| formula | space group | system | method | result |
|---|---|---|---|---|
| ZrMnPt2 | I4/mmm | (100) surface, 12.0 Å film | r²SCAN | mean nearest-neighbor separation 2.777 Å; separation of the film's two opposite outermost atomic planes 10.97 Å; minimum interatomic distance 2.679 Å |
| monoclinic TaNbGe₄ | C2/m, #12 | (100) slab, film thickness 8.5 Å | r²SCAN | mean nearest-neighbor separation 2.641 Å; separation of the film's two opposite outermost atomic planes 6.644 Å; minimum interatomic distance 2.620 Å |
| triclinic Sr₇Ca₃ | P1̄, #2 | (100) slab, film thickness 11.1 Å | r²SCAN | mean nearest-neighbor separation 3.988 Å; separation of the film's two opposite outermost atomic planes 10.35 Å; minimum interatomic distance 3.736 Å |
| monoclinic Pd₂AsSe | P2₁/c, #14 | (001) slab, film thickness 5.7 Å | r²SCAN | mean nearest-neighbor separation 2.457 Å; separation of the film's two opposite outermost atomic planes 5.853 Å; minimum interatomic distance 2.416 Å |
| trigonal InGa₂AlP₄ | P3m1, #156 | (112̄0) slab, film thickness 7.8 Å | HSE | mean nearest-neighbor separation 2.351 Å; separation of the film's two opposite outermost atomic planes 6.713 Å; minimum interatomic distance 2.294 Å |
| trigonal HgSbP | P3m1, #156 | (112̄0) slab, film thickness 9.6 Å | GGA-PBEsol | mean nearest-neighbor separation 2.573 Å; separation of the film's two opposite outermost atomic planes 8.089 Å; minimum interatomic distance 2.455 Å |
| monoclinic MgAl₂GeO₆ | C2/c, #15 | (001) slab, film thickness 10.0 Å | GGA-PBEsol | mean nearest-neighbor separation 1.803 Å; separation of the film's two opposite outermost atomic planes 9.153 Å; minimum interatomic distance 1.743 Å |
| In3Se | R-3m | (11-20) surface, 3.9 Å film | GGA-PBEsol | mean nearest-neighbor separation 2.792 Å; separation of the film's two opposite outermost atomic planes 2.798 Å; minimum interatomic distance 2.736 Å |
| NbIr8 | I4/mmm | (110) surface, 5.8 Å film | r²SCAN | mean nearest-neighbor separation 2.659 Å; separation of the film's two opposite outermost atomic planes 3.702 Å; minimum interatomic distance 2.657 Å |
| cubic RhIn₂ | Fm3̄m, #225 | (110) slab, film thickness 11.1 Å | r²SCAN | mean nearest-neighbor separation 2.698 Å; separation of the film's two opposite outermost atomic planes 8.939 Å; minimum interatomic distance 2.666 Å |
| monoclinic RbTlS | C2/m, #12 | (110) slab, film thickness 12.6 Å | GGA-PBEsol | mean nearest-neighbor separation 2.880 Å; separation of the film's two opposite outermost atomic planes 11.76 Å; minimum interatomic distance 2.655 Å |
| hexagonal SrMgZn | P6̄m2, #187 | (112̄0) slab, film thickness 12.0 Å | GGA-PBEsol | mean nearest-neighbor separation 2.932 Å; separation of the film's two opposite outermost atomic planes 9.771 Å; minimum interatomic distance 2.674 Å |
| orthorhombic TaNiP | Pnma, #62 | (100) slab, film thickness 6.0 Å | r²SCAN | mean nearest-neighbor separation 2.334 Å; separation of the film's two opposite outermost atomic planes 5.521 Å; minimum interatomic distance 2.179 Å |
| SrLaNiO4 | I4mm | (100) surface, 9.5 Å film | r²SCAN | mean nearest-neighbor separation 2.091 Å; separation of the film's two opposite outermost atomic planes 8.012 Å; minimum interatomic distance 1.841 Å |
| tetragonal Co₂ZnAl₃ | P4/mmm, #123 | (101) slab, film thickness 10.9 Å | r²SCAN | mean nearest-neighbor separation 2.447 Å; separation of the film's two opposite outermost atomic planes 10.21 Å; minimum interatomic distance 2.401 Å |
| tetragonal Cr₄Rh₄Ni₅ | I4/m, #87 | (110) slab, film thickness 19.4 Å | r²SCAN | mean nearest-neighbor separation 2.479 Å; separation of the film's two opposite outermost atomic planes 19.29 Å; minimum interatomic distance 2.441 Å |
| BaSiO3 | P212121 | (001) surface, 6.2 Å film | HSE | mean nearest-neighbor separation 1.830 Å; separation of the film's two opposite outermost atomic planes 4.076 Å; minimum interatomic distance 1.588 Å |
| tetragonal Ti₄RuCoCu₂ | P4mm, #99 | (110) slab, film thickness 6.5 Å | GGA-PBEsol | mean nearest-neighbor separation 2.459 Å; separation of the film's two opposite outermost atomic planes 4.377 Å; minimum interatomic distance 2.315 Å |
| NaCl-type PuTe | - | (110) slab, film thickness 8.7 Å | GGA-PBEsol | mean nearest-neighbor separation 3.065 Å; separation of the film's two opposite outermost atomic planes 6.957 Å; minimum interatomic distance 3.031 Å |
| tetragonal Fr₂MoOCl₅ | I4mm, #107 | (100) slab, film thickness 3.6 Å | HSE | mean nearest-neighbor separation 2.504 Å; separation of the film's two opposite outermost atomic planes 3.384 Å; minimum interatomic distance 1.660 Å |
| hexagonal LaRuZn | P6̄2m, #189 | (101̄0) slab, film thickness 18.0 Å | r²SCAN | mean nearest-neighbor separation 2.653 Å; separation of the film's two opposite outermost atomic planes 17.24 Å; minimum interatomic distance 2.530 Å |
| trigonal Ba₂MgF₆ | P3̄m1, #164 | (101̄0) slab, film thickness 9.9 Å | HSE | mean nearest-neighbor separation 2.150 Å; separation of the film's two opposite outermost atomic planes 8.430 Å; minimum interatomic distance 1.931 Å |
| monoclinic ZrSnS₄ | P2₁/m, #11 | atomically thin sheet, 2-layer slab | HSE06+D3 | mean nearest-neighbor separation 2.532 Å; separation of the outermost nuclei along the surface normal 9.199 Å; avg. interlayer spacing 6.113 Å |
| cubic CaAuAgIn | F4̄3m, #216 | (110) slab, film thickness 4.9 Å | r²SCAN | mean nearest-neighbor separation 2.872 Å; separation of the film's two opposite outermost atomic planes 2.987 Å; minimum interatomic distance 2.810 Å |